InGaZnO4 in the amorphous state, O atom (bonded to 1 Ga and 2 Zn; to 2 Ga and 1 Zn without the defect; 2.40 Å from the defect) at an O vacancy (charge +2; the missing O was bonded to 1 In, 1 Ga and 2 Zn; nearest metals Zn at 2.2 Å, Zn at 2.4 Å, In at 2.4 Å, Ga at 3.0 Å and In at 3.6 Å) | LAK on r2SCAN geometries (remark: such values missed their lab check; a learned potential made the glass; includes a lasting rearrangement of the glass) | ¹⁷O C_Q: 5.06 MHz
amorphous In-Ga-Zn-O (In:Ga:Zn = 1:2:1), O atom (bonded to 1 In and 2 Ga; 3.68 Å from the defect) at interstitial H (charge +1; as a hydroxyl; nearest metals Ga at 2.4 Å, In at 2.6 Å, In at 2.7 Å, In at 2.9 Å and In at 3.0 Å) | r2SCAN (remark: such values missed their lab check; a learned potential made the glass) | ¹⁷O C_Q: -4.66 MHz | asymmetry parameter of the nuclear quadrupole interaction: 0.68
amorphous In-Ga-Zn-O (In:Ga:Zn = 2:1:1), O atom (bonded to 3 In and 1 Zn; 3.63 Å from the defect) at an O vacancy (charge 0; the missing O was bonded to 1 In, 1 Ga and 1 Zn; nearest metals Ga at 1.4 Å, In at 1.8 Å, Zn at 2.0 Å, In at 3.6 Å and In at 3.8 Å) | LAK on r2SCAN geometries (remark: such values missed their lab check; a learned potential made the glass) | ¹⁷O C_Q: 3.01 MHz
amorphous In-Zn oxide (In:Zn = 1:1), O atom (bonded to 2 In and 2 Zn; 3.15 Å from the defect) at interstitial H (charge -1; as H on metal; nearest metals In at 1.7 Å, In at 1.9 Å, In at 2.7 Å, In at 2.8 Å and In at 3.4 Å) | LAK on r2SCAN geometries (remark: such values missed their lab check; a learned potential made the glass; usually not the lowest form at this charge) | ¹⁷O C_Q: -3.10 MHz
amorphous In-Ga-Zn-O (In:Ga:Zn = 4:1:1), O atom (bonded to 3 In at 2.06 to 2.19 Å), melt-quench model no. 4, without defects | HSE06 on r2SCAN geometries (remark: such values missed their lab check; a learned potential made the glass) | ¹⁷O C_Q: 5.22 MHz
indium zinc oxide (amorphous, 1 In per 3 Zn), O atom (bonded to 4 Zn; 3.03 Å from the defect) at interstitial H (charge -1; as a hydroxyl; nearest metals Zn at 2.2 Å, Zn at 2.4 Å, Zn at 2.4 Å, In at 2.6 Å and Zn at 2.7 Å) | HSE06 on r2SCAN geometries (remark: such values missed their lab check; a learned potential made the glass; it may ionize in a larger cell; metals trap two of the electrons, and in HSE06 such forms are almost never as stable as charge +1; includes a lasting rearrangement of the glass) | ¹⁷O C_Q: -3.12 MHz